Q: What does r²SCAN+SOC give for Zn3GaN (space group #221)?
A: The formation energy is 0.37 eV/atom.

Q: What does PBE+D3 give for hcp Au (space group #194) (+1.6% biaxial strain in the (11-20) plane, other dimensions held) (remark: doubtful)?
A: The density of states within about 0.2 eV of the Fermi level is 0.316 states/eV per atom and the energy relative to the unstrained cell is 7.432 meV/atom.

Q: What does GLLB-SC give for GaN (space group #194) (remark: doubtful)?
A: The hole mass (harmonic mean over directions) is 2.108 m_e.
As measured, GaN (P63mc) has a hole mass of 0.6 m_e (density-of-states).

Q: What does TPSS give for Lu2YAlO6 (space group #87) (remark: doubtful: it includes the strain energy of another functional's geometry)?
A: The formation energy is -3.22 eV/atom.

Q: What does r²SCAN give for ordered Mg0.8Zn0.2O (space group #166) (+3% biaxial strain in the (10-10) plane)?
A: The mean electron effective mass is 0.38 m_e.

Task: estimate the GGA-PBEsol result for Co2Al5 (space group #194) (+0.8% biaxial strain in the (0001) plane).
Answer: density of states within about 0.4 eV of the Fermi level 0.283 states/eV per atom, energy relative to the unstrained cell 1.529 meV/atom and mean in-plane stress, positive in tension 2.334 GPa

Task: estimate the LDA result for In4PAsSb2 (space group #160).
Answer: volume 29.9 Å³/atom

Task: estimate the PET-OMAD-S+D3(BJ) (machine-learned potential) result for ordered WS1.5Se0.5 (space group #8).
Answer: volume 17.1 Å³/atom

Task: estimate the GGA-PBEsol result for ZrVSi2 (space group Pmn21).
Answer: volume 15.1 Å³/atom

Q: What does GGA-PBE give for ST12 Ge?
A: The elastic Debye temperature is 322.5 K.
Experiment gives Ge (Fd-3m) a Debye temperature of 362 K (below 4 K).

Q: What does GGA-PBEsol give for Zr4CN3 (space group Cmmm)?
A: The volume is 12.0 Å³/atom.

Task: estimate the r²SCANh result for In4AsN3 (space group #215) (+1.5% uniaxial strain along [111]) (remark: doubtful: the k-mesh, or the interpolation on it, may be too coarse).
Answer: theoretical smallest direct gap 0.245 eV